Calculated properties

DFT-PBEsol run on rhombohedral AuBa2N (No. 160) finished: K_0 = 42 GPa